{"compound": "TiNiAl4", "space_group": "I212121", "method": "HSE12", "remark": "doubtful: it includes the strain energy of another functional's geometry", "E − E(F222 ordering) [meV per atom]": -67.76}